Simulation summary

compound & symmetry & system & method & remark & E_vac − EF [eV] \\
\hline
MoSi2-type Au2Al & I4/mmm & (100) surface, 11.7 Å film & r2SCAN+SOC & - & 4.61 \\
Fe8Si (101) surface & I4/mmm & film thickness 9.3 Å & rMS-RPBEl & - & 3.98 \\
AgSnY (10-10) surface & P63mc & film thickness 16.2 Å & r2SCAN-L & - & 4.44 \\
CY3 (11-20) surface & R-3m & film thickness 3.5 Å & HSE06 & - & 2.48 \\
HoTl3 (111) surface & Pm-3m & film thickness 8.1 Å & PBEsol & - & 3.67 \\
Nb8Ru (101) surface & I4/mmm & film thickness 9.2 Å & WC & - & 3.26 \\
BaCaAu2 & Fm-3m & (110) surface, 5.3 Å film & PBEsol & doubtful & 2.24 \\
AlGeSc (100) surface & Cmcm & film thickness 5.9 Å & mBEEF & - & 3.98 \\
Al6Fe5Ni (010) surface & Cmmm & film thickness 6.0 Å & MS-PBEl & - & 4.73 \\
Bi2Hg (10-10) surface & P-3m1 & film thickness 3.9 Å & v2-sregTM & - & 4.26 \\
Mg2Pd2Sc (10-10) surface & P-3m1 & film thickness 11.7 Å & HSE06 & - & 3.77 \\
Pd3S2 (10-11) surface & R32 & film thickness 17.5 Å & PBEsol & - & 4.87 \\
PdTaZn2 (110) surface & P4/mmm & film thickness 4.1 Å & optB86b-vdW & doubtful: the k-mesh, or the interpolation on it, may be too coarse & 4.47 \\
Au2Zr (110) surface & I4/mmm & film thickness 12.5 Å & LDA & - & 4.49 \\
Hf2RhRu (110) surface & Fm-3m & film thickness 4.6 Å & r2SCAN & - & 4.06 \\
Al2HfTi2 & - & thin film exposing the (100) face, approximately 7 Å thick, indexed in the ordered unit cell, with Mg on the outermost Al sites & r2SCAN & doubtful & 3.80 \\
Co2InU2 (100) surface & P4/mbm & film thickness 11.0 Å & PBEsol & - & 3.35 \\
Sc2SeSi (110) surface & Cmcm & film thickness 7.6 Å & HSE06 & - & 2.63 \\
Co3Ni2Rh (11-20) surface & P3m1 & film thickness 7.6 Å & r2SCAN & - & 4.36 \\
MoSiTa (10-10) surface & P-62m & film thickness 6.0 Å & r2SCAN & - & 4.58 \\
IrRh3 (111) surface & Pm-3m & film thickness 4.4 Å & HSE06 & - & 5.34 \\
AsTe3Y4 (100) surface & I4/mmm & film thickness 12.0 Å & N12 & - & 2.85 \\
AlMoNbTi (110) surface & P4mm & film thickness 9.2 Å & PBEsol & - & 4.72 \\
Al5Se8 & - & thin film exposing the (001) face, ~10 Å thick & PBEsol & - & 5.72 \\
AgInTi (100) surface & C2/m & film thickness 7.1 Å & r2SCAN & - & 4.13 \\
CuPt5 (110) surface & C2/m & film thickness 5.3 Å & PBEsol & - & 5.55 \\
Al2Ge2La & - & thin film exposing the (11-20) face, ~8 Å thick & PBEsol & - & 3.68 \\
TaW4S8Se2 & Cm & sheet, 1 layer & r2SCAN+D3(BJ) & - & 5.73 \\
AuCaZn2 (001) surface & Cmcm & film thickness 10.2 Å & HSEsol & doubtful & 3.85 \\
Co2NiV (0001) surface & R-3m & film thickness 17.9 Å & r2SCAN & doubtful & 5.06 \\
IrZr (001) surface & Cmcm & film thickness 8.6 Å & PBEsol & - & 4.24 \\
Al4Cu2Fe (101) surface & I4/mmm & film thickness 11.5 Å & r2SCAN & - & 4.55 \\